First-principles data

crystal; symmetry; functional; theoretical band gap [eV]
Ta4BaO6; P4/mmm, tetragonal; r²SCANh; 0.0